compound; space group; system; method; result
AlGaNAs; #156; same cell size and shape as GaAlNP; DFT (PBE); calculated electronic band gap 0.0 eV
Mo3KS3; #176; biaxially strained by -1.5% in the (0001) plane; DFT (PBE); volume per atom 22 Å³ per atom